transition-state theory on rev-vdW-DF2//r2SCAN+rVV10 (no better than guessing on published processes) predicts that the initial uptake of dicarbonyl(cyclopentadienyl)(ethyl)ruthenium after the inhibitor bis(dimethylamino)dimethylsilane (100 Pa; a layer with a one-molecule gap in each cell wherever it stays, which leaves SiOCH with none) on bare Ru(0001) versus methylated amorphous SiO2 (a model of SiOCH), with 2.8 Si-CH3 and 1.4 OH per nm² (precursor at 10 Pa) (remark: this method missed its lab check on sticking probabilities; first steps on ideal surfaces, not a film's selectivity; one patch of a glass that a learned potential made; the slab may have a lower form; this approach missed its lab check on selectivity; uptake on Ru(0001) may be too high) has a log10 of the uptake rate on Ru(0001) over that on SiOCH (150 °C) of 14.3, a log10 of the uptake rate on Ru(0001) over that on SiOCH (250 °C) of 11.8 and a log10 of the uptake rate on Ru(0001) over that on SiOCH (350 °C) of 10.4.